the aqueous conversion of [Ti(H2PO4)(H3PO4)(OH)(H2O)3]²⁺ (octahedral, singlet, ligand bound by 2 phosphoryl O, protonated at phosphoryl O ×5) to [Ti(H3PO4)2(OH)2(H2O)2]²⁺ (octahedral, singlet, ligand bound by 2 phosphoryl O, protonated at phosphoryl O ×6), balanced by liquid water; ligand, in any protonation state: phosphate
functional: PBE0-D3(BJ)/SMD//B3LYP-D4 with no outer waters
remark: not checked against measurements
standard free energy change ΔG° at 25 °C: 15.1 kJ/mol

monoclinic zirconium dioxide [P21/c, no. 14], substitutional tantalum impurity at the zirconium site next to a substitutional chlorine impurity at the oxygen site, most stable geometry for each charge state
functional: DD-r²SCAN
remark: not checked against measurements
(0/2-) transition level above the valence band: 5.60 eV
dε(0/-2)/dP, referenced to the VBM: 26 meV/GPa
linear pressure coefficient of E_CBM − ε(0/-2): -24 meV/GPa

near-interfacial O_i defect in an a-HfO2/a-InGa3Zn2O8 stack, 0.2 Å into amorphous InGa3Zn2O8 from interface 1, bonded to 1 Hf + 1 O + 1 Zn at charge 0 and to 1 Hf + 1 In + 1 Zn at charge -2
functional: DFT (r2SCAN)
remark: one site in one model; the glass itself may hold the carrier; includes a wider rearrangement of the stack; the defect moves or rebonds away from this site; not converged with the cell's size; its depth differs with its charge; the same calculation in HSE06 missed its lab check
trap energy ET − EV for the 0/-2 transition, with respect to the a-InGa3Zn2O8 valence band: 1.01 eV

V_O near the interfaces of a Hf0.5Zr0.5O2/SiO2 bilayer on Si(001), 2.1 Å into the amorphous SiO2 from interface 2, the first interface of SiO2 with Hf0.5Zr0.5O2, at a site bonded to 2 Si
functional: HISS
remark: one site in one model; one charge is only metastable; includes a wider rearrangement of the stack; not converged with the cell's size; the same calculation in HSE06 missed its lab check
thermodynamic charge-state transition energy (+1/0) from the top of the silicon valence band: -0.35 eV

amorphous oxide with a metal composition of In:Ga:Zn = 2:1:3, O atom (bonded to 1 In, 1 Ga and 2 Zn; 2.88 Å from the defect) at an O vacancy holding one H (charge +1; as H on metal; the missing O was bonded to 2 In and 1 Ga; nearest metals In at 2.1 Å, In at 2.3 Å, Ga at 2.7 Å, Zn at 3.0 Å and Ga at 3.2 Å)
functional: HSE06 on r²SCAN geometries
remark: such values missed their lab check; a learned potential made the glass; includes a lasting rearrangement of the glass; the sign means little, as η is near 1
¹⁷O NMR quadrupolar coupling parameter C_Q: -3.42 MHz

InGaZnO4 (R3m) with Sb on 4% of the Zn sites (4.9×10²⁰ cm⁻³), crystal with Ga and Zn in separate layers, periodic array of neutral dopants, at the undoped r2SCAN lattice, site symmetry m, no spin-orbit coupling
functional: TASK on r²SCAN geometries
remark: not checked against measurements
electron–dopant scattering potential (rms matrix element × cell volume) for states 0.50 Å⁻¹ apart and 0.80 eV from the band edge: 130 eV Å³

cubic zinc-blende ZnS with 50% of the cations substituted by Cd, stress-free, Zn24Cd24S48 SQS supercell, one configuration
functional: r²SCAN+rVV10
remark: not checked against measurements
a-axis lattice parameter: 5.604 Å

Mg on Ga's site with added H near the interface of Si3N4 on the polar faces of GaN, depth 0.9 Å in the GaN, Ga-polar (0001) face against Si3N4, interface 1
functional: DFT (r2SCAN)
remark: one site in one model; shallow levels aren't counted; its depth differs with its charge
defect charge q stable over the whole GaN bandgap: 0.00 e

HZO [Pc, no. 7], substitutional carbon impurity at the oxygen site next to a substitutional aluminum impurity at the hafnium site, polar orthorhombic phase, Hf and Zr in alternate (001) planes, charge +3, at a 3-fold site of O, C1 symmetry, local vibrational mode: the highest of 3
functional: PBEsol at r²SCAN's lattice
remark: its lab check passed, but had no case like this
harmonic vibrational wavenumber: 1348 cm-1

amorphous In-Ga oxide (In:Ga = 1:2), O atom (bonded to 3 In and 1 Ga; 3.09 Å from the defect) at an O vacancy (charge 0; the missing O was bonded to 1 In and 2 Ga; nearest metals Ga at 1.7 Å, In at 1.8 Å, Ga at 2.4 Å, Ga at 3.4 Å and Ga at 3.4 Å)
functional: LAK on r²SCAN geometries
remark: such values missed their lab check; a learned potential made the glass; it may ionize in a larger cell
¹⁷O NMR quadrupolar coupling parameter C_Q: -2.83 MHz

4H-SiC(000-1) with each top C singly capped by H, 6.1 H per nm² of which are replaced by Br, 0.98 nm² slab cell
functional: r²SCAN+rVV10
remark: on the hexagonally stacked one of this polytype's two terraces
no. of broken back bonds (whole cell): 0

IGZO, recoiling O atom, layered, Ga/Zn-ordered structure, axes b < a < c, bonded to 3 In and 1 Zn, 182-atom cell at 0 K, kicked along [-0.12 -1 0.98], 48° from pointing at a bonded neighbour, on a line that passes 0.6 Å from the Ga atom 4.5 Å ahead, one trajectory after a recoil of 15.7 eV
functional: DFT (r2SCAN)
remark: not checked against measurements; may be off, as a trajectory didn't conserve energy well
highest potential energy of any trajectory frame, referenced to the ideal crystal: 11.87 eV

the aqueous cleavage of the Si-N bond of Si(OSiH3)(NH2)2-NHSiH3 (a cluster model of silicon oxynitride) by water (helped by NH3), 3 further explicit waters, etchant at 1 mol/L, associative path
functional: ωB97M-V/SMD//B3LYP-D4
remark: this method missed its lab check; probably overstates the barrier, as another protonated group would leave first; ωB97M-V's Si-N barriers are far below those from measured etch rates
largest free energy barrier at 25 °C measured from the reactants or any preceding minimum: 53.6 kJ/mol
lg(k/s⁻¹) per bond from Eyring theory at 25 °C and c(etchant) = 1 mol/L: 3.4

bromellite (beryllium oxide), hydrogen in an interstitial position next to a missing oxygen atom, q = -1, point group Cs
functional: HSE06 at r²SCAN's lattice
mean separation of the defect's hydrogen atom from 2 neighbouring beryllium atoms: 1.369 Å

amorphous GaZnO_x (Ga/Zn = 2/1), Ga atom (bonded to 4 O at 1.81 to 1.90 Å), pristine, quenched model 7
functional: r²SCAN with semicore states
remark: such values missed their lab check; a learned potential made the glass
⁷¹Ga quadrupolar coupling constant C_Q: 17.3 MHz

amorphous GaZnO_x (Ga/Zn = 1/1), mean spectrum of 8 random O atoms, defect-free quenched configuration #2, spectral broadening 1 eV, measured ZnO peak used as the energy calibration standard
functional: r²SCAN with a full core hole
remark: such values missed their lab check; a learned potential made the glass
O K-edge onset energy (σ = 0.25 Mb): 532.30 eV
center of gravity of the O K-edge absorption from 528 to 548 eV: 538.77 eV
O K-edge NEXAFS peak position (1st of 2): 534.2 eV
O K-edge absorption peak energy (2nd of 2 peaks): 537.1 eV